Bi₂O₂Se (bismuth oxyselenide) (space group I4/mmm), (100) plane strained biaxially by +3%, remaining dimensions unchanged by DFT-LDA (remark: doubtful: the gap is so narrow that the bands may be crossed or inverted) → theoretical min. direct gap 0.965 eV